Computed values

crystal; space group; system; method; remark; highest Γ-point phonon frequency [cm⁻¹]
PtS; P42/mmc; -1.5% biaxial strain in the (100) plane; PET-MAD-S 1.6 (machine-learned potential); without LO-TO splitting; 496
trimagnesium dinitride (Mg₃N₂); P6₃/mmc, #194; -; PBEsol; without LO-TO splitting; 664
Pt3Ag; Cmmm; -; PBEsol; without LO-TO splitting; 216
ScRuCo2C; P4/mmm; +2% biaxial strain in the (001) plane, other dimensions held; PBEsol; without LO-TO splitting; 581
rubidium magnesium trichloride (RbMgCl₃); Pm3̄m, #221; (110) biaxial strain, ε = -1%; r2SCAN; without LO-TO splitting; 290
Sn3Pb2Si3; Amm2; at 3 GPa; HISS; without LO-TO splitting; 443
NbIr₂Cu; I4/mmm, #139; -; PET-OMat-S (machine-learned potential); without LO-TO splitting; 210
GePTe₃; R3̄, #148; (0001) biaxial strain, ε = -3%; LDA; without LO-TO splitting; 295
La2PSb; P4/mmm; on the lattice of La2AsSb; PBEsol; without LO-TO splitting; 160
RbHgInBr₆; P312, #149; using the CsHgInBr₆ cell parameters; r2SCAN; without LO-TO splitting; 177
Mg₄RhAu; P4/mmm, #123; -; SevenNet-l3i5 (machine-learned potential); "doubtful: it relaxed to a cell whose proportions differ from the given one's by over 8%; without LO-TO splitting"; 335
ScAg₅; P4/mmm, #123; -; r2SCAN; without LO-TO splitting; 194